Formula, Space group, System, Theory, Result, expt.
monoclinic GeSi2N4, Pm, (100)-plane biaxial strain: -0.8%, DFT-PBE, length of lattice vector a 7.832 Å; cell parameter along the b axis 2.972 Å; lattice parameter c 7.779 Å; theoretical density 3.887 g/cc; average distance from each atom to its closest neighbor 1.759 Å; shortest center-to-vertex distance in the Ge coordination polyhedron 1.825 Å, -
TiReGe, P-62m, -1% uniaxial strain along [11-20], DFT (r2SCAN), length of lattice vector a 6.904 Å; lattice parameter c 3.283 Å; theoretical density 11.35 g/cc; average distance from each atom to its closest neighbor 2.545 Å; shortest center-to-vertex distance in the Re coordination polyhedron 2.452 Å; maximum first-shell bond length around rhenium 2.569 Å, -
tetragonal HoCo4Pb6, I-42m, -, DFT-PBE, length of lattice vector a 6.900 Å; lattice parameter c 9.838 Å, -
orthorhombic WAg, Cmmm, at 7.5 GPa, DFT-PBEsol, length of lattice vector a 3.094 Å; cell parameter along the b axis 4.263 Å; lattice parameter c 4.705 Å; theoretical density 15.61 g/cc; average distance from each atom to its closest neighbor 2.634 Å; shortest center-to-vertex distance in the W coordination polyhedron 2.634 Å, -
monoclinic ordered Hg0.25Cd0.75S, Pm, at 4.5 GPa, DFT-PBEsol, length of lattice vector a 6.607 Å; cell parameter along the b axis 4.054 Å; lattice parameter c 7.004 Å; theoretical density 5.895 g/cc; average distance from each atom to its closest neighbor 2.475 Å; average distance from the Cd site to its 4 nearest neighbors 2.474 Å, -
trigonal Pb2SnI6, P3m1, (0001)-plane biaxial strain: +4.5%, rev-vdW-DF2, length of lattice vector a 4.742 Å; lattice parameter c 20.17 Å; theoretical density 5.473 g/cc; average distance from each atom to its closest neighbor 3.265 Å; shortest center-to-vertex distance in the Sn coordination polyhedron 3.243 Å; maximum first-shell bond length around tin 3.243 Å, -
Hf2TiGeO8, P2, -, DFT (r2SCAN), length of lattice vector a 5.428 Å; cell parameter along the b axis 5.445 Å; lattice parameter c 5.692 Å; theoretical density 6.774 g/cc; average distance from each atom to its closest neighbor 1.928 Å; cell angle beta (conventional cell) 118.1 °, -
trigonal ZrSn3Se8, P-3m1, -, rVV10, length of lattice vector a 3.901 Å; lattice parameter c 24.44 Å; theoretical density 5.564 g/cc; average distance from each atom to its closest neighbor 2.766 Å, -
trigonal Ba2TiVS6, P-3m1, (11-20)-plane biaxial strain: -1.5%, DFT (LDA), length of lattice vector a 6.520 Å; lattice parameter c 5.424 Å; theoretical density 4.644 g/cc; average distance from each atom to its closest neighbor 2.520 Å; shortest center-to-vertex distance in the Ti coordination polyhedron 2.370 Å; maximum first-shell bond length around titanium 2.383 Å, -
orthorhombic ordered CdSe0.25Te0.75, Pmm2, -, DFT-PBEsol, length of lattice vector a 4.525 Å; cell parameter along the b axis 9.054 Å; lattice parameter c 6.371 Å; theoretical density 5.798 g/cc; average distance from each atom to its closest neighbor 2.728 Å, -
rock-salt CsCl, Fm-3m, at 6 GPa, DFT-PBEsol, length of lattice vector a 6.405 Å; theoretical density 4.255 g/cc; average distance from each atom to its closest neighbor 3.203 Å; shortest center-to-vertex distance in the Cl coordination polyhedron 3.203 Å; maximum first-shell bond length around chlorine 3.203 Å; relative volume change -20.02 %, "CsCl (B1, Fm-3m) at ambient pressure: a = 7.094 Å (high-temperature form, above 470 C); CsCl (halite type, Fm-3m) at ambient pressure: density 3.23 g/cm³ (high-temperature phase)"
orthorhombic Al3B5C, Amm2, (001)-plane biaxial strain: +1.5%, DFT-PBE, length of lattice vector a 3.556 Å; cell parameter along the b axis 2.974 Å; lattice parameter c 15.20 Å; theoretical density 3.036 g/cc; average distance from each atom to its closest neighbor 1.925 Å; shortest center-to-vertex distance in the Al coordination polyhedron 2.354 Å, -